Simulation summary

formula; space group; case; theory; remark; result
rhombohedral dibismuth triselenide; -; Se-site H (H(Se)), on the 6c site with 3 Bi neighbours at a mean 2.85 Å; r²SCAN+rVV10 with HSE06 band edges; this method missed its lab check; "highest stable charge 1 e; lowest stable charge 0.00 e"
zinc blende aluminum monophosphide; F-43m; Al-site Pt (Pt(Al)); HSE06; -; highest stable charge 1 e